Computed values

We ran PBE on a neutral O vacancy (4-fold site) in Na$_{3}$H$_{6}$VO$_{7}$ (space group R3) (34-atom cell, from the pure elements) and found that its E$_{form}$ is 5.34 eV. When a neutral N vacancy (site 4 of 4) in InGa$_{3}$N$_{4}$ (space group Pm) (32-atom cell, from the pure elements) is calculated with PBE, the E$_{form}$ is 1.90 eV.